Computed values

## a-Si3N4 surface bearing 4.3 NH2 groups and 4.3 NH groups per nm², reaction [C4H7O2]* + MoO2Cl2 → Cl* + [C4H7O2]MoO2Cl at a full inhibitor layer of butanoic acid (bound by nPrCOOH + NH2* → C4H7O2* + NH3; 4.3 per nm²), less one molecule per cell,, 1.16 nm² cell
r2SCAN+rVV10 results
remark: an unconfirmed saddle; one patch of a glass that a learned potential made; the slab has a lower form
reacting Mo-O distance at the transition state: 2.11 Å
reacting Cl-Si distance at the transition state: 2.17 Å
reacting Mo-Cl distance at the transition state: 2.91 Å
reacting O-Si distance at the transition state: 2.28 Å

## amorphous Al2O3 with 7.2 OH per nm², reaction Mo(MeCp)(CO)2(NO) → Mo(MeCp)(CO)(NO)* + CO (Mo(MeCp)(CO)2(NO) = dicarbonyl(methylcyclopentadienyl)(nitrosyl)molybdenum) at a full inhibitor layer of bis(dimethylamino)dimethylsilane (bound by SiMe2(NMe2)2 + H* → SiC4H12N* + C2H7N; 1.8 per nm²), less one molecule per cell,, 1.11 nm² cell
r2SCAN+rVV10 results
remark: an unconfirmed saddle; one patch of a glass that a learned potential made; the slab has a lower form
reacting Mo-O distance at the transition state: 2.22 Å
reacting Mo-C distance at the transition state: 2.37 Å

## amorphous SiO2 with 4.1×10¹⁴ OH/cm², reaction [C5H9O2]* + MoO2Cl2 → Cl* + [C5H9O2]MoO2Cl at a full inhibitor layer of pivalic acid (bound by tBuCOOH + OH* → C5H9O2* + H2O; 2.8 per nm²), 1.45 nm² cell
r2SCAN+rVV10 results
remark: one patch of a glass that a learned potential made; the slab has a lower form
reacting Mo-O distance at the transition state: 2.07 Å
reacting Cl-Si distance at the transition state: 2.46 Å
reacting Mo-Cl distance at the transition state: 2.77 Å
reacting O-Si distance at the transition state: 2.68 Å

## clean (110) facet of W, reaction [C5H7O2]* + Mo(NtBu)2(NMe2)2 → NMe2* + [C5H7O2]Mo(NtBu)2(NMe2)* (Mo(NtBu)2(NMe2)2 = bis(tert-butylimido)bis(dimethylamido)molybdenum) at a full inhibitor layer of acetylacetone (enol) (bound by Hacac → C5H7O2* + ½ H2; 2.7 per nm²), 1.48 nm² cell
r2SCAN+rVV10 results
reacting Mo-O distance at the transition state: 2.16 Å
reacting Mo-N distance at the transition state: 3.09 Å
reacting N-W distance at the transition state: 2.96 Å